Relaxed structures from a DFT study of Sn on P's site in GaP (F-43m)

They can include metastable forms and reference structures, such as a clean host or a free molecule. Learned potentials proposed many of the starting structures, and made any amorphous part.

A periodic cell (Ga128P127Sn, net moment 1 μB), relaxed in r2SCAN:
256
Lattice="-10.9039 10.9039 10.9039 10.9039 -10.9039 10.9039 10.9039 10.9039 -10.9039" pbc="T T T"
P 12.26 9.534 -9.535
P 9.532 12.259 -9.532
P 12.269 6.813 -6.813
P 9.539 9.539 -6.813
P 6.811 12.268 -6.812
Ga 10.906 5.452 -5.453
Ga 8.179 8.177 -5.45
Ga 5.449 16.356 -5.451
Ga 13.629 8.17 -5.444
Ga 5.452 10.907 -5.45
Ga 10.901 10.901 -5.446
Ga 8.161 13.63 -5.435
P 12.265 4.089 -4.088
P 9.543 6.815 -4.089
P 14.993 6.81 -4.084
P 6.818 9.546 -4.09
P 4.087 12.267 -4.088
P 6.804 14.995 -4.078
Ga 16.355 2.73 -2.721
Ga 13.627 5.449 -2.723
Ga 8.179 5.451 -2.725
Ga 5.466 8.189 -2.712
Ga 10.906 8.179 -2.726
Ga 2.727 10.906 -2.724
Ga 8.181 10.908 -2.724
Ga 5.448 13.63 -2.721
Ga 2.728 16.358 -2.723
P 12.264 1.363 -1.362
P 17.717 1.363 -1.362
P 9.542 4.09 -1.364
P 14.991 4.088 -1.362
P 12.265 6.814 -1.363
P 6.874 6.872 -1.354
P 4.091 9.547 -1.36
P 9.568 9.569 -1.366
P 1.363 12.267 -1.364
P 6.815 12.268 -1.362
P 4.089 14.994 -1.362
P 1.363 17.72 -1.363
Sn 4.116 4.061 -1.335
Ga 5.442 0.011 -0.009
Ga 10.9 0.002 0
Ga 16.354 -0.001 0
Ga 8.166 2.735 -0.009
Ga 13.626 2.727 -0.001
Ga 19.078 2.719 0.007
Ga -0.012 5.438 0.015
Ga 16.355 5.447 -0.003
Ga 10.902 5.454 0.002
Ga 2.74 8.189 0.015
Ga 8.22 8.22 0.004
Ga 0.001 10.907 0.001
Ga 5.458 10.907 0.007
Ga 2.731 13.63 -0.003
Ga 0.001 16.356 -0.002
Ga 2.579 2.644 0.082
Ga 5.533 5.599 0.082
P 6.81 -1.356 1.358
P 12.266 -1.362 1.363
P 4.07 1.341 1.385
P 9.533 1.368 1.358
P 14.993 1.366 1.36
P 1.305 4.08 1.423
P 6.836 4.108 1.385
P 12.264 4.088 1.363
P 17.717 4.088 1.364
P -1.368 6.816 1.366
P 9.547 6.821 1.368
P 14.99 6.804 1.353
P 4.097 6.872 1.423
P 1.361 9.546 1.366
P 6.823 9.549 1.371
P -1.361 12.268 1.36
P 4.089 12.268 1.364
P 1.373 14.995 1.353
P 6.811 14.992 1.36
Ga 5.452 -2.723 2.724
Ga 10.901 -2.724 2.724
Ga 2.722 -0.02 2.747
Ga 8.173 0.004 2.722
Ga 13.627 0.007 2.719
Ga 19.074 -0.004 2.731
Ga 5.442 2.735 2.715
Ga 10.9 2.726 2.724
Ga 16.354 2.727 2.727
Ga 13.628 5.45 2.725
Ga -2.731 5.45 2.73
Ga 2.726 5.451 2.728
Ga 8.197 5.456 2.746
Ga 0.001 8.176 2.728
Ga 10.909 8.18 2.729
Ga 2.727 10.908 2.73
Ga 8.182 10.911 2.731
Ga 0.017 13.63 2.71
Ga 5.451 13.631 2.727
Ga -2.723 16.354 2.722
Ga 2.728 16.357 2.725
Ga -0.003 19.076 2.729
Ga -0.043 2.722 2.769
Ga 5.455 8.22 2.769
P 6.814 -4.088 4.088
P 12.267 -4.09 4.089
P 4.09 -1.377 4.103
P 9.539 -1.361 4.087
P 14.997 -1.35 4.077
P 1.356 1.358 4.096
P 6.81 1.368 4.082
P 12.266 1.364 4.088
P -1.391 4.092 4.117
P 4.087 4.09 4.091
P 9.554 4.087 4.103
P 14.991 4.089 4.09
P 1.362 6.815 4.092
P 6.819 6.821 4.096
P 12.268 6.812 4.09
P -1.362 9.539 4.088
P 9.542 9.542 4.091
P 4.085 9.569 4.117
P -4.081 12.259 4.081
P 1.364 12.269 4.088
P 6.813 12.27 4.092
P -1.335 14.996 4.061
P 4.088 14.994 4.09
P -4.086 17.72 4.084
Ga 8.175 -2.724 5.45
Ga 13.628 -2.703 5.429
Ga 5.452 0.002 5.449
Ga 10.901 0.003 5.45
Ga 8.175 2.726 5.449
Ga -2.723 8.172 5.45
Ga 0.005 10.901 5.45
Ga -2.684 13.626 5.41
Ga -5.438 16.342 5.441
Ga 5.451 -5.452 5.452
Ga 2.723 2.724 5.451
Ga 13.629 2.727 5.452
Ga -0.002 5.452 5.455
Ga 5.453 5.454 5.451
Ga 10.911 5.452 5.46
Ga 2.725 8.179 5.455
Ga 8.181 8.18 5.458
Ga 13.629 8.175 5.451
Ga 5.451 10.921 5.469
Ga 2.725 13.632 5.453
Ga 8.174 13.629 5.454
P 6.814 -6.814 6.816
P 9.54 -4.09 6.816
P 15.013 -4.062 6.788
P 1.365 -1.364 6.817
P 6.814 -1.362 6.814
P 12.267 -1.362 6.816
P -1.365 1.366 6.817
P 4.089 1.363 6.813
P 9.539 1.364 6.814
P 1.363 4.089 6.814
P 6.814 4.088 6.813
P 12.271 4.088 6.82
P -6.815 6.816 6.816
P -1.362 6.813 6.818
P 4.088 6.814 6.814
P 9.542 6.812 6.817
P -4.084 9.534 6.809
P 1.364 9.54 6.818
P 6.812 9.542 6.817
P 12.266 9.538 6.815
P -1.357 12.262 6.809
P 4.086 12.277 6.826
P 9.536 12.264 6.814
P -4.03 14.984 6.758
Ga 13.492 -5.314 8.04
Ga -5.371 13.548 8.031
Ga 10.892 -8.192 8.192
Ga 8.175 -5.453 8.18
Ga 5.451 -2.726 8.178
Ga 10.88 -2.703 8.177
Ga 2.728 0.001 8.177
Ga 8.17 0.007 8.176
Ga 0.001 2.728 8.178
Ga 5.451 2.727 8.175
Ga 10.903 2.727 8.178
Ga 2.728 5.449 8.176
Ga 8.176 5.45 8.177
Ga -2.727 5.453 8.18
Ga -5.451 8.179 8.176
Ga 0.007 8.17 8.178
Ga 5.449 8.177 8.178
Ga 10.902 8.175 8.178
Ga -8.178 10.902 8.179
Ga -2.706 10.884 8.174
Ga 2.724 10.905 8.18
Ga 8.173 10.9 8.18
Ga -0.002 13.628 8.176
P 9.535 -6.818 9.544
P 6.814 -4.09 9.54
P 4.088 -1.363 9.54
P 9.528 -1.351 9.546
P 1.373 1.373 9.538
P 6.811 1.366 9.542
P -1.363 4.09 9.541
P 4.089 4.088 9.54
P 9.541 4.089 9.54
P -4.09 6.817 9.542
P 1.368 6.81 9.542
P 6.804 6.804 9.538
P -6.817 9.539 9.54
P -1.35 9.527 9.543
P 4.087 9.541 9.541
P 9.513 9.513 9.538
P -4.068 12.245 9.522
P 12.24 -4.063 9.562
Ga 2.725 -2.727 10.902
Ga 8.174 -2.728 10.905
Ga 0.017 0.017 10.904
Ga 5.451 -0.001 10.903
Ga -2.726 2.727 10.903
Ga 2.731 2.73 10.904
Ga 8.178 2.727 10.903
Ga 5.448 5.447 10.904
Ga -5.453 5.455 10.903
Ga 0 5.452 10.903
Ga -8.181 8.179 10.906
Ga -2.729 8.181 10.904
Ga 2.725 8.178 10.903
Ga 8.161 8.161 10.904
Ga 10.861 10.862 10.908
P 1.364 -1.362 12.264
P 6.813 -1.366 12.263
P -1.361 1.367 12.266
P 4.089 1.362 12.266
P 1.363 4.09 12.266
P 6.815 4.088 12.266
P -6.815 6.817 12.267
P -1.365 6.816 12.266
P 4.087 6.814 12.266
P 9.539 6.813 12.264
P 6.811 9.538 12.266
Ga 5.451 -2.743 13.613
Ga 2.727 -0.004 13.626
Ga 8.182 -0.004 13.623
Ga 0.001 2.725 13.627
Ga 5.458 2.719 13.627
Ga -2.734 5.454 13.623
Ga 2.727 5.451 13.628
Ga 5.452 8.176 13.627
P 6.812 -4.091 14.992
P 4.085 -1.391 14.965
P 1.361 1.36 14.988
P -1.376 4.084 14.981
P 4.091 4.086 14.987
Ga 5.455 -0.042 16.314
Ga 2.74 2.711 16.344
Ga -0.024 5.453 16.333
Ga 0.001 -0.001 16.357
P 4.097 1.303 17.661
P 1.336 4.068 17.693
P 1.305 1.303 20.454

A periodic cell (Ga128P127Sn, charge -1), relaxed in r2SCAN:
256
Lattice="-10.9039 10.9039 10.9039 10.9039 -10.9039 10.9039 10.9039 10.9039 -10.9039" pbc="T T T"
Ga 8.187 10.902 -8.18
Ga 10.82 8.094 -8.094
P 6.81 6.809 -6.809
P 12.253 6.771 -6.771
P 9.497 9.528 -6.771
P 6.815 12.265 -6.816
Ga 5.448 5.451 -5.451
Ga 5.452 10.905 -5.451
Ga 10.908 5.422 -5.422
Ga 8.147 8.183 -5.422
P 6.813 4.087 -4.087
P 12.268 4.065 -4.065
P 4.086 6.816 -4.087
P 9.535 6.809 -4.085
P 6.79 9.543 -4.065
Ga 5.45 2.724 -2.724
Ga 10.905 2.712 -2.712
Ga 16.352 2.727 -2.727
Ga 2.727 5.451 -2.726
Ga 8.176 5.451 -2.723
Ga 13.63 5.451 -2.726
Ga 5.438 8.179 -2.712
Ga 10.902 8.177 -2.732
Ga 2.724 10.905 -2.725
Ga 8.177 10.905 -2.726
Ga 5.452 13.627 -2.727
P 6.814 1.362 -1.361
P 12.268 1.353 -1.353
P 17.714 1.368 -1.368
P 4.087 4.088 -1.361
P 9.542 4.087 -1.361
P 14.99 4.091 -1.361
P 1.362 6.812 -1.362
P 6.812 6.816 -1.361
P 12.266 6.816 -1.365
P 4.079 9.543 -1.353
P 9.541 9.54 -1.365
P 1.363 12.269 -1.362
P 6.816 12.265 -1.361
P 4.094 14.989 -1.368
Ga 5.441 -0.002 0.002
Ga 10.901 -0.004 0.004
Ga 16.361 0.001 -0.001
Ga 2.723 2.716 0.002
Ga 8.177 2.726 -0.001
Ga 13.631 2.725 0.002
Ga 5.452 5.451 -0.001
Ga 10.905 5.453 -0.001
Ga 2.722 8.175 0.004
Ga 8.178 8.18 -0.001
Ga 0.003 10.906 0.004
Ga 5.45 10.905 0.002
Ga 2.727 13.636 -0.001
Ga 0.002 16.366 0.002
Sn 1.362 -1.363 1.363
P 6.812 -1.363 1.363
P 12.266 -1.363 1.363
P 17.72 -1.363 1.363
P 4.132 1.406 1.377
P 9.538 1.362 1.364
P 14.995 1.362 1.363
P 1.362 4.087 1.363
P 6.838 4.113 1.361
P 12.266 4.089 1.363
P -1.363 6.812 1.363
P 4.087 6.812 1.364
P 9.55 6.824 1.361
P 1.362 9.541 1.363
P 6.814 9.541 1.363
P -1.363 12.269 1.364
P 4.087 12.269 1.363
P 1.362 14.995 1.363
Ga 5.441 -2.724 2.724
Ga 10.901 -2.722 2.722
Ga 16.361 -2.727 2.727
Ga 8.171 0.001 2.727
Ga 13.632 -0.004 2.722
Ga 0.002 2.716 2.724
Ga 10.902 2.725 2.724
Ga 16.356 2.726 2.727
Ga 5.481 2.756 2.721
Ga 2.727 5.446 2.727
Ga -2.727 5.451 2.727
Ga 8.191 5.466 2.725
Ga 13.627 5.453 2.728
Ga 0.003 8.175 2.722
Ga 5.45 8.176 2.724
Ga 10.907 8.182 2.729
Ga -2.726 10.905 2.724
Ga 2.721 10.906 2.722
Ga 8.178 10.902 2.728
Ga -0.002 13.636 2.727
Ga 5.452 13.63 2.727
Ga 2.723 16.366 2.724
Ga 2.809 0.084 2.81
P 6.814 -4.088 4.088
P 12.268 -4.08 4.08
P 9.538 -1.363 4.088
P 14.995 -1.363 4.088
P 4.132 -1.35 4.133
P 1.376 1.406 4.133
P 6.818 1.368 4.095
P 12.264 1.353 4.08
P -1.362 4.088 4.088
P 4.094 4.093 4.095
P 9.542 4.091 4.088
P 14.991 4.087 4.087
P -4.087 6.816 4.087
P 1.363 6.812 4.088
P 6.816 6.817 4.088
P 12.267 6.816 4.092
P -1.354 9.543 4.08
P 4.079 9.539 4.08
P 9.541 9.541 4.092
P 1.362 12.269 4.088
P 6.812 12.265 4.087
P -1.369 14.989 4.095
P 4.087 14.993 4.088
Ga 10.905 -5.438 5.438
Ga 2.723 -2.724 5.442
Ga 0.002 -0.002 5.442
Ga 13.628 2.712 5.438
Ga -5.451 5.451 5.449
Ga -2.713 8.179 5.438
Ga 5.438 10.902 5.438
Ga 5.45 -5.45 5.451
Ga 8.177 -2.727 5.453
Ga 13.631 -2.724 5.451
Ga 5.481 -0.005 5.482
Ga 10.902 -0.002 5.451
Ga -2.725 2.724 5.451
Ga 8.18 2.727 5.453
Ga 2.72 2.756 5.482
Ga -0.002 5.451 5.453
Ga 5.453 5.455 5.453
Ga 10.902 5.451 5.453
Ga 2.723 8.176 5.451
Ga 8.177 8.177 5.453
Ga -5.452 10.905 5.453
Ga 0.001 10.905 5.451
Ga -2.728 13.627 5.453
Ga 2.727 13.63 5.453
P 6.813 -6.813 6.814
P 12.268 -6.791 6.791
P 4.087 -4.088 6.815
P 9.542 -4.087 6.813
P 1.362 -1.363 6.813
P 6.838 -1.365 6.839
P 12.266 -1.363 6.815
P -1.362 1.362 6.815
P 4.094 1.368 6.819
P 9.542 1.362 6.817
P 14.991 1.361 6.813
P -4.088 4.087 6.814
P 1.36 4.113 6.839
P 6.816 4.091 6.817
P 12.264 4.065 6.791
P -6.81 6.809 6.811
P -1.362 6.816 6.813
P 4.087 6.817 6.817
P 9.542 6.816 6.816
P -4.066 9.543 6.791
P 1.362 9.541 6.815
P 6.79 9.539 6.791
P -6.817 12.265 6.816
P -1.362 12.265 6.817
P 4.086 12.265 6.813
Ga 10.908 -8.148 8.148
Ga 13.624 5.422 8.148
Ga -5.422 8.183 8.148
Ga 8.147 10.899 8.148
Ga 8.176 -5.449 8.177
Ga 5.452 -2.727 8.178
Ga 10.905 -2.728 8.179
Ga 2.727 0.001 8.172
Ga 8.191 -0.001 8.192
Ga -0.002 2.726 8.178
Ga 5.453 2.727 8.181
Ga 10.902 2.726 8.178
Ga -2.724 5.451 8.177
Ga 2.724 5.466 8.192
Ga 8.179 5.454 8.18
Ga -0.002 8.18 8.179
Ga 5.452 8.177 8.178
Ga 10.905 8.18 8.188
Ga -8.181 10.902 8.188
Ga -2.727 10.905 8.178
Ga 2.727 10.902 8.179
P 12.253 -9.498 9.498
P 9.535 -6.811 9.536
P 6.812 -4.087 9.543
P 4.087 -1.363 9.539
P 1.363 1.362 9.539
P 6.816 1.362 9.543
P -1.362 4.087 9.542
P 4.087 4.091 9.543
P 9.542 4.089 9.542
P -4.086 6.809 9.536
P 6.815 6.816 9.542
P 12.28 6.771 9.498
P -6.772 9.528 9.498
P -1.366 9.54 9.542
P 4.091 9.541 9.542
P 9.497 9.554 9.498
P 9.55 -1.365 9.551
P 1.361 6.824 9.551
Ga 10.82 -10.82 10.82
Ga -8.095 8.094 10.82
Ga 8.147 -8.148 10.909
Ga 10.902 -5.458 10.903
Ga 5.438 -5.438 10.905
Ga 2.721 -2.722 10.901
Ga 8.178 -2.728 10.906
Ga 0.003 -0.004 10.901
Ga 5.45 -0.002 10.902
Ga -2.713 2.712 10.905
Ga 2.724 2.725 10.902
Ga 8.177 2.726 10.903
Ga -5.422 5.422 10.909
Ga -0.002 5.453 10.906
Ga 5.452 5.451 10.903
Ga -2.733 8.177 10.903
Ga 2.728 8.182 10.908
Ga 8.187 8.18 10.906
P 9.497 -9.498 12.254
P 6.79 -6.791 12.269
P 4.079 -4.08 12.269
P 1.362 -1.363 12.267
P 6.814 -1.363 12.267
P -1.354 1.353 12.269
P 4.079 1.353 12.265
P -4.066 4.065 12.269
P 1.362 4.089 12.267
P 6.79 4.065 12.265
P -6.772 6.771 12.254
P -1.366 6.816 12.267
P 4.091 6.816 12.267
P 9.497 6.771 12.28
Ga 5.45 -2.724 13.632
Ga 2.721 -0.004 13.633
Ga 0.001 2.725 13.632
Ga 5.438 2.712 13.629
Ga 8.147 5.422 13.625
Ga -2.727 5.451 13.631
Ga 2.727 5.453 13.628
P 4.087 -1.363 14.995
P 1.362 1.362 14.995
P 6.812 1.361 14.992
P -1.362 4.091 14.991
P 4.086 4.087 14.992
Ga 2.727 -2.727 16.362
Ga -0.002 0.001 16.362
Ga -2.728 2.727 16.353
Ga 2.727 2.726 16.357
P 1.362 -1.363 17.721
P -1.369 1.368 17.715
